ordered Zr<sub>0.5</sub>Ti<sub>0.5</sub>GeO<sub>4</sub> (Cm), v<sub>O</sub> (q = 0) defect (site 7 of 8), 36-atom host supercell
functional: optB88-vdW
calculated widest gap near the Fermi level: 2.042 eV
calculated gap between filled and empty levels: 2.042 eV

(100) CeCu2Si2 surface (I4/mmm), 6.0-Å-thick slab
functional: r2SCAN
density of states within about 0.2 eV of the Fermi level: 1.392 states/eV per atom

PdAl<sub>4</sub>Si (R-3m), (11-20) surface plane, 8.5 Å thick
functional: r2SCAN
mean distance to the nearest neighbour: 2.501 Å
distance between the film's outermost nuclei: 6.578 Å
shortest distance between two atoms: 2.469 Å

Co2N (Pnnm), (100) surface, 10.6 Å film
functional: r2SCAN
remark: doubtful: it includes the strain energy of another functional's geometry
surface energy: 2.28 J/m²

Ca2AuGa (P4/mmm)
functional: PET-OMat-S (machine-learned potential)
lowest optical phonon at the zone centre (negative if imaginary): 78.27 cm⁻¹

Ta<sub>13</sub>W<sub>3</sub> (Amm2), v<sub>Ta</sub> (q = 0) defect (site 3 of 7), in the tantalum-rich limit, using a cell of 32 atoms
functional: r2SCAN+D3(BJ)-ATM
remark: doubtful: it includes the strain energy of another functional's geometry
formation energy: 3.84 eV

Ba<sub>5</sub>InGa<sub>2</sub> (Fmmm)
functional: HSE12s
density of states within about 0.4 eV of the Fermi level: 0.967 states/eV per atom

RuTlOCl<sub>4</sub>, v<sub>Cl</sub> (q = 0) defect in a sheet, 28-atom host supercell
functional: LDA
remark: doubtful
work function: 6.51 eV

MoPd2Au2 (P-3m1), (10-10) surface, 9.7 Å film
functional: HSE06
work function: 4.62 eV

Ni<sub>3</sub>Fe<sub>2</sub>Cu<sub>3</sub> (Cmmm)
functional: WC
density of states within about 0.4 eV of the Fermi level: 0.954 states/eV per atom
spin polarisation near the Fermi level: -68.33 %
largest spin moment on one atom: 2.803 μB

LaNiAs<sub>2</sub> (P4/nmm), (100) surface plane, 7.9 Å thick
functional: HSE06
work function: 3.62 eV

CoPd<sub>2</sub> (C2/m), (001) surface plane, 11.9 Å thick
functional: EAM (force field)
surface energy: 1.59 J/m²

Ti<sub>2</sub>TaMo<sub>3</sub> (P3m1), (11-20) surface plane, 4.5 Å thick
functional: HSE06
calculated band gap: 0.00 eV

Y2Pt4InAl, (10-10) film, about 8 Å thick, with Ag for the outermost Pt
functional: LDA (VWN)
density of states within about 0.2 eV of the Fermi level: 0.589 states/eV per atom

Sr<sub>3</sub>Al<sub>2</sub>Ge<sub>2</sub> (Immm)
functional: optB88-vdW
remark: doubtful: it includes the strain energy of another functional's geometry
formation energy: -0.68 eV per atom

Gd3Ag3SiGe2 (P-6)
functional: SevenNet-0 (machine-learned potential)
volume: 21.3 Å³ per atom

ordered AlP<sub>0.2</sub>Sb<sub>0.8</sub> (R3m)
functional: PET-OMAD-S+D3(BJ) (machine-learned potential)
bulk modulus: 59 GPa

CrIr<sub>2</sub>, (001) film, film thickness ca. 8 Å, {0001} surface in the underlying hexagonal setting, Pd substitution at the outermost Ir positions
functional: r2SCAN
remark: doubtful
magnetic moment: 0.81 μB per atom

CdSnAsSb (Cc), (010) surface plane, 4.5 Å thick
functional: PBEsol
surface energy: 0.42 J/m²

Ni<sub>2</sub>Au<sub>2</sub>In (C2/c), Hg<sub>Au</sub> defect (next to 2 Au, 2 In and 6 Ni), substituted fraction x = 1/12
functional: PBEsol
lattice constant a: 7.137 Å
lattice constant b: 12.53 Å
lattice constant c: 4.384 Å
mean distance from the doped site to its 10 nearest neighbours: 2.737 Å
change in volume per atom: 0.751 %

L1₂-ordered Pt<sub>3</sub>Ag, Si<sub>Ag</sub> defect, substituted fraction x = 1/8
functional: OFR2
density of states within about 0.4 eV of the Fermi level: 0.834 states/eV per atom

BaMnCoP<sub>2</sub> (I-4m2)
functional: PBEsol
volume: 17.3 Å³ per atom

Sr<sub>2</sub>Pd<sub>4</sub>Zn<sub>5</sub> (Fmmm), v<sub>Zn</sub> (q = 0) defect (site 2 of 3), supercell size: 33 atoms, reference: pure elements
functional: r2SCAN
remark: doubtful
formation energy: 1.31 eV

Pd<sub>5</sub>Ni<sub>7</sub> (C2/m)
functional: r2SCAN
shortest distance between two atoms: 2.498 Å